DFT results

According to r²SCAN, tetragonal AuHfNb$_{2}$ (space group P4/mmm) (remark: without LO-TO splitting) has an ω$_{max}$(Γ) of 173 1/cm. At the PET-OMAD-S (machine-learned potential) level, rhombohedral B$_{2}$GeMgO$_{6}$ (space group R$\bar{3}$) (remark: without LO-TO splitting) shows an ω$_{max}$(Γ) of 1226 1/cm. At the HISS level, orthorhombic AlV$_{2}$ (space group Cmcm) (remark: without LO-TO splitting) shows an ω$_{max}$(Γ) of 396 1/cm. At the PET-MAD-S 1.6 (machine-learned potential) level, trigonal Ag$_{2}$As$_{2}$LaSr (space group P$\bar{3}$m1) (remark: without LO-TO splitting) shows an ω$_{max}$(Γ) of 172 1/cm. At the GGA-PBEsol level, tetragonal RhY$_{3}$Zn$_{2}$ (space group P4/mmm) (remark: without LO-TO splitting) shows an ω$_{max}$(Γ) of 187 1/cm. At the r²SCAN level, rhombohedral AuBaInZn (space group R3m) (remark: without LO-TO splitting) shows an ω$_{max}$(Γ) of 160 1/cm. According to GGA-PBEsol, rhombohedral CCrNZr (space group R3m) (remark: not the ground state; without LO-TO splitting) has an ω$_{max}$(Γ) of 633 1/cm. According to PET-OMat-S (machine-learned potential), trigonal Al$_{2}$AsB$_{2}$P$_{3}$ (space group P3m1) (remark: without LO-TO splitting) has an ω$_{max}$(Γ) of 711 1/cm. According to Stillinger-Weber (force field), rhombohedral HgSe$_{3}$TeZn$_{3}$ (space group R3m) (remark: without LO-TO splitting) has an ω$_{max}$(Γ) of 321 1/cm. At the PET-OMat-S (machine-learned potential) level, B2 RhAl (space group Pm-3m) (+2% biaxial strain in the (111) plane, other dimensions held) (remark: without LO-TO splitting) shows an ω$_{max}$(Γ) of 267 1/cm. According to PET-OMat-S (machine-learned potential), rhombohedral CoF$_{6}$Rb (space group R$\bar{3}$m) (remark: without LO-TO splitting) has an ω$_{max}$(Γ) of 568 1/cm. At the r2SCAN+D3(BJ) level, trigonal CsIO$_{6}$Ti (space group P312) (-3% biaxial strain in the (0001) plane) (remark: without LO-TO splitting) shows an ω$_{max}$(Γ) of 725 1/cm. At the HSE12s level, NbRuCo2 (space group P4/mmm) (remark: without LO-TO splitting) shows an ω$_{max}$(Γ) of 277 1/cm. At the GGA-PBEsol level, trigonal Hg$_{3}$S$_{4}$Se$_{2}$Zn$_{3}$ (space group P3m1) (remark: without LO-TO splitting) shows an ω$_{max}$(Γ) of 324 1/cm. According to r2SCAN+rVV10, rhombohedral Mo$_{3}$SeTe$_{5}$ (space group R3) (remark: without LO-TO splitting) has an ω$_{max}$(Γ) of 306 1/cm. At the HSE level, cubic Ni$_{2}$O$_{4}$Sn (space group Fd$\bar{3}$m) (on the lattice of Ni2GeO4) (remark: without LO-TO splitting) shows an ω$_{max}$(Γ) of 828 1/cm.